formula; system; theory; remark; C_Q(⁶⁷Zn) [MHz]
amorphous In-Zn mixed oxide with a molar In-to-Zn ratio of 1:5; "Zn atom (bonded to 4 O; to 5 O without the defect; 2.17 Å from the defect) at an O vacancy (charge 0; the missing O was bonded to 1 In and 3 Zn; nearest metals In at 2.1 Å, Zn at 2.2 Å, Zn at 2.5 Å, Zn at 2.7 Å and Zn at 3.1 Å)"; HSE06 on r2SCAN geometries; "such values missed their lab check; a learned potential made the glass; it may ionize in a larger cell"; -18.7
amorphous multicomponent oxide with In, Ga and Zn cations in a mole ratio of 2:1:3; "Zn atom (bonded to 4 O; 3.33 Å from the defect) at interstitial H (charge +1; as a hydroxyl; nearest metals In at 2.6 Å, Ga at 2.6 Å, In at 2.7 Å, In at 3.1 Å and In at 3.2 Å)"; LAK on r2SCAN geometries; "such values missed their lab check; a learned potential made the glass; includes a lasting rearrangement of the glass; the sign means little, as η is near 1"; -24.7